Simulation summary

formula & method & energy from the start [eV] \\
\hline
HfO2: monoclinic HfO2 with 1 Ag, 2 N and 1 H added, and 3 O removed, structure 1dc69f & PBEsol & -0.31 \\
Cu: the Cu(111) surface with 3 O added, structure f1dcc8 & PBEsol & -3.02 \\
Si: silicon with 1 O and 3 H added, in charge state −1, structure 68ca76 & PBEsol & -0.68 \\
Ru: the Ru(0001) surface with 1 Cu, 1 O and 1 H added, structure 909087 & PBEsol & -2.23 \\
SiO2: α-quartz with 1 C, 2 O and 1 H added, and 1 Si removed, in charge state +1, structure 486a76 & PBEsol & -0.32 \\
MoS2: monolayer MoS2 with 3 O added, structure 72b878 & PBEsol & -5.37 \\
In2O3: In2O3 with 4 F added and 1 O removed, in charge state −1, structure ec2a48 & PBEsol & 0.66 \\
Ge: germanium with 1 O, 2 P and 1 H added, and 2 Ge removed, in charge state +1, structure 7e85d5 & PBEsol & -0.16 \\
MgO: MgO with 2 B and 1 N added, and 1 Mg and 1 O removed, in charge state +1, structure 0b2615 & r2SCAN & -0.67 \\
WSe2: monolayer WSe2 with 3 Si added and 2 Se removed, structure c24371 & PBEsol & -1.51 \\
SiC: 4H-SiC with 2 O and 1 H added, structure 188be9 & PBEsol & -1.20 \\
GaN: the GaN(10−10) surface with 1 B and 2 O added, and 1 N removed, structure 12f1bf & PBEsol & -0.56 \\